Task: estimate the DFT (r2SCAN) result for As2EuFe2 (space group I4/mmm).
Answer: states at the Fermi level 0.23 per eV per atom

Task: estimate the DFT (r2SCAN) result for Ag3AlZn7 (space group P3m1).
Answer: states at the Fermi level 0.26 per eV per atom

Task: estimate the DFT (r2SCAN) result for As2Cu2U (space group P-3m1).
Answer: states at the Fermi level 0.38 per eV per atom

Q: What does DFT (r2SCAN) give for YbPdCu4 (space group F-43m)?
A: The states at the Fermi level is 0.46 per eV per atom.

Q: What does DFT (r2SCAN) give for Mo15V (space group Cmmm)?
A: The states at the Fermi level is 0.50 per eV per atom.

Q: What does DFT (r2SCAN) give for As2BaPd6 (space group P4/mmm)?
A: The states at the Fermi level is 0.65 per eV per atom.

Task: estimate the r2SCAN+rVV10 result for Au2CuLa4Sb8 (space group I-42m).
Answer: states at the Fermi level 0.39 per eV per atom

Q: What does DFT (r2SCAN) give for V2CoIr9 (space group P4/mmm)?
A: The states at the Fermi level is 0.62 per eV per atom.

Task: estimate the DFT (r2SCAN) result for IrTa2V3 (space group P6_3/mmc).
Answer: states at the Fermi level 0.82 per eV per atom

Q: What does DFT (r2SCAN) give for MgZrAl2 (space group P4/mmm)?
A: The states at the Fermi level is 0.27 per eV per atom.

Task: estimate the DFT (r2SCAN) result for BaP2Pd5 (space group Immm).
Answer: states at the Fermi level 0.63 per eV per atom

Task: estimate the DFT (r2SCAN) result for CrRuV2 (space group P4/mmm).
Answer: states at the Fermi level 0.52 per eV per atom

Task: estimate the DFT (r2SCAN) result for In3MgSn4Sr2 (space group P-4m2).
Answer: states at the Fermi level 0.28 per eV per atom

Task: estimate the DFT (r2SCAN) result for GaPtScY (space group Amm2).
Answer: states at the Fermi level 0.69 per eV per atom

Task: estimate the DFT (r2SCAN) result for Pd2Pt4Sn (space group P1).
Answer: states at the Fermi level 0.95 per eV per atom

Task: estimate the DFT (r2SCAN) result for Zr2Au3Zn5 (space group Cmc21).
Answer: states at the Fermi level 0.41 per eV per atom

Q: What does DFT (r2SCAN) give for AuMgZr (space group P-62m)?
A: The states at the Fermi level is 0.87 per eV per atom.

Q: What does DFT (r2SCAN) give for AsP3S2Y6 (space group C2/m)?
A: The states at the Fermi level is 0.25 per eV per atom.

Task: estimate the DFT (r2SCAN) result for Ca2PtAl4Ge2 (space group I4/mmm).
Answer: states at the Fermi level 0.19 per eV per atom

Task: estimate the DFT (r2SCAN) result for Pd3Y (space group P6_3/mmc).
Answer: states at the Fermi level 0.28 per eV per atom

Q: What does DFT (r2SCAN) give for BaIn4Sn3 (space group P4/mmm)?
A: The states at the Fermi level is 0.31 per eV per atom.

Q: What does DFT (r2SCAN) give for Mg2Sr3Zn (space group P4/mmm)?
A: The states at the Fermi level is 0.79 per eV per atom.

Q: What does r2SCAN+rVV10 give for AuBiSb (space group P2_13)?
A: The states at the Fermi level is 0.45 per eV per atom.

Task: estimate the DFT (r2SCAN) result for CoGa5La3 (space group P-62m).
Answer: states at the Fermi level 0.68 per eV per atom

Task: estimate the DFT (r2SCAN) result for Ga2PdSr2Zn (space group Ibam).
Answer: states at the Fermi level 0.62 per eV per atom

Task: estimate the DFT (r2SCAN) result for P2Se3SnY6 (space group C2/m).
Answer: states at the Fermi level 0.32 per eV per atom

Q: What does DFT (r2SCAN) give for IrPdSi2Sr (space group I-4m2)?
A: The states at the Fermi level is 0.57 per eV per atom.

Task: estimate the DFT (r2SCAN) result for Ga3Hf3Ni2Rh (space group P-62m).
Answer: states at the Fermi level 0.38 per eV per atom

Q: What does DFT (r2SCAN) give for Mg4Sc5 (space group I4/mmm)?
A: The states at the Fermi level is 0.92 per eV per atom.

Task: estimate the DFT (r2SCAN) result for Zr2Pt3Si4 (space group Cmce).
Answer: states at the Fermi level 0.33 per eV per atom

Q: What does DFT (r2SCAN) give for Mo2Ni5Pt2 (space group C2/m)?
A: The states at the Fermi level is 1.01 per eV per atom.

Task: estimate the DFT (r2SCAN) result for LaRhSn (space group Pnma).
Answer: states at the Fermi level 0.29 per eV per atom